crystal; space group; theory; result
Na₂VBr₂Cl₂; #65; r²SCAN+U+rVV10; "hole mass (along c) 11 m_e; hole mass (along b) 24 m_e; hole mass (along a) 40 m_e"
C₁₆H₁₅NO₄S; #2; r²SCAN+rVV10; "hole mass (at 3° from a) 5.8 m_e; hole mass (at 12° from the normal to the ac plane) 26 m_e; hole mass (at 13° from c) 42 m_e"
RbKTcCl6; P-31c; r²SCAN+rVV10; "hole mass (in the ab plane) 22 m_e; hole mass (along c) 17 m_e"
RbLi₆NbO₆; #166; r2SCAN; "hole mass (in the ab plane) 1.6 m_e; hole mass (along c) 4.3 m_e"
InTaVO₆; #15; r²SCAN+U; "hole mass (along b) 7.0 m_e; hole mass (at 12° from [10−1]) 12 m_e; hole mass (at 21° from [101]) 22 m_e"
Cs3NaAu2As2; Pm; r²SCAN+rVV10; "hole mass (along b) 1.6 m_e; hole mass (along c) 2.2 m_e; hole mass (normal to the bc plane) 7.3 m_e"
C₁₂H₆F₂N₂O₂; #2; r²SCAN+rVV10; "hole mass (at 2° from b) 1.6 m_e; hole mass (at 4° from a) 11 m_e"
Sr2W3O10; C2/m; r²SCAN+U; "hole mass (along b) 0.72 m_e; hole mass (at 16° from c) 38 m_e"
RbVOF₄; #14; r2SCAN; "hole mass (along c) 3.7 m_e; hole mass (along b) 10 m_e"
K₂PbUCl₈; #10; r²SCAN+U; "hole mass (along b) 1.5 m_e; hole mass (at 2° from [101]) 1.7 m_e"
NaSrBr₂Cl; #63; r²SCAN+rVV10; "hole mass (along c) 1.0 m_e; hole mass (along b) 3.4 m_e; hole mass (along a) 5.2 m_e"
Ba₅PbS₆; #12; r²SCAN+rVV10; "hole mass (along [10−1]) 1.2 m_e; hole mass (along [101]) 11 m_e; hole mass (along b) 23 m_e"
Cs₂Am(AsO₄)₂; #141; r2SCAN; "hole mass (in the ab plane) 6.6 m_e; hole mass (along c) 16 m_e"
In₂S₅; #15; r²SCAN+rVV10; "hole mass (at 8° from a) 1.6 m_e; hole mass (along b) 2.6 m_e; hole mass (at 8° from the normal to the ab plane) 5.5 m_e"
C16H12ClFO2S; P-1; r²SCAN+rVV10; "hole mass (at 27° from a) 5.2 m_e; hole mass (at 17° from the normal to the ab plane) 9.8 m_e; hole mass (at 8° from b) 15 m_e"
RbCoNbSe₃; #11; r2SCAN; "hole mass (along b) 0.95 m_e; hole mass (along [101]) 14 m_e"
Cd₂FeNpO₆; #2; r²SCAN+U; "hole mass (at 15° from [110]) 2.5 m_e; hole mass (at 16° from [101]) 5.4 m_e; hole mass (along [011]) 13 m_e"
C₁₀H₁₈N₂NiO₈; #14; r²SCAN+rVV10; "hole mass (along c) 0.91 m_e; hole mass (along b) 2.3 m_e"
MgP₄O₁₁; #14; r2SCAN; hole mass (along a) 1.9 m_e
ordered GeSe₀.₈₇₅S₀.₁₂₅; #2; r²SCAN+rVV10; "hole mass (at 3° from the normal to the ab plane) 0.67 m_e; hole mass (at 31° from the normal to the bc plane) 1.3 m_e; hole mass (at 30° from b) 1.7 m_e"
Rb₂NpO₃; #36; r2SCAN; hole mass (along c) 2.1 m_e
LiAg₃Mn₂O₆; #12; r²SCAN+U; "hole mass (along b) 1.0 m_e; hole mass (at 3° from the normal to the bc plane) 1.2 m_e; hole mass (at 3° from c) 1.6 m_e"
RbBeCl3; C2/m; r²SCAN+rVV10; "hole mass (at 17° from c) 3.8 m_e; hole mass (along b) 4.7 m_e; hole mass (at 17° from the normal to the bc plane) 10 m_e"
Re₂O₃(PO₄)₂; #62; r2SCAN; "hole mass (along b) 1.1 m_e; hole mass (along a) 1.6 m_e; hole mass (along c) 7.8 m_e"
Zn₃ScGaO₆; #160; r2SCAN; hole mass (in the ab plane) 1.5 m_e
LiZn₄P₃; #166; r2SCAN; "hole mass (in the ab plane) 0.43 m_e; hole mass (along c) 1.4 m_e"
Ba₂BePuS₅; #36; r²SCAN+rVV10; "hole mass (along b) 1.1 m_e; hole mass (along a) 6.1 m_e; hole mass (along c) 6.4 m_e"
Mg₃IO₆; #148; r2SCAN; "hole mass (in the ab plane) 8.1 m_e; hole mass (along c) 13 m_e"
FrPbF₃; #161; r2SCAN; "hole mass (in the ab plane) 0.59 m_e; hole mass (along c) 0.58 m_e"
BiMg₂GaO₆; #146; r2SCAN; "hole mass (in the ab plane) 3.4 m_e; hole mass (along c) 2.9 m_e"
CsScGeCl₆; #149; r²SCAN+rVV10; hole mass (in the ab plane) 19 m_e
SrFeF₄; #15; r²SCAN+U; hole mass (at 2° from c) 16 m_e